AlO₆Y₃ in Cmc2₁, Co(Al), 1 of 4 replaced
functional: r²SCAN
total magnetic moment per cell: 4 μB
largest single-site spin moment (m_max): 2.811 μB

zinc-blende GaSb, W(Ga), 1 of 16 replaced
functional: r²SCAN
remark: doubtful: a missing or small moment may come from starting with too little spin, or none
total magnetic moment per cell: 1 μB
largest single-site spin moment (m_max): 0.727 μB

tausonite (O₃SrTi), In(Sr), 1 of 8 replaced
functional: PBEsol+SOC
total magnetic moment per cell: 0.999 μB
largest single-site spin moment (m_max): 0.436 μB
magnitude of the largest atomic orbital magnetic moment: 0.000 μB

Cu4MnSi2S7 in P1, neutral S vacancy (site 2 of 4), 28-atom cell
functional: GGA-PBEsol
total magnetic moment per cell: 10 μB
largest single-site spin moment (m_max): 4.152 μB

CaHf2Ni9 in C2/m, Pt substituting for Ni (site 2 of 3), 1 in 27
functional: OFR2
remark: doubtful
total magnetic moment per cell: 2.732 μB

Rb₂ScSe₄Y in P2/m, Hf(Sc), 1 of 4 replaced
functional: r²SCAN
remark: doubtful
total magnetic moment per cell: 0.330 μB
largest single-site spin moment (m_max): 0.061 μB

BaMnS2O8 in P321, neutral Mn interstitial, 36-atom cell
functional: PBEsol+U
total magnetic moment per cell: 18.07 μB
largest single-site spin moment (m_max): 4.402 μB

Fe₃Ge₂Zr in P6₃/mmc, v(Fe) (q = 0) (14-fold site), cell size N_atoms = 36
functional: r²SCAN
remark: doubtful
total magnetic moment per cell: 38.84 μB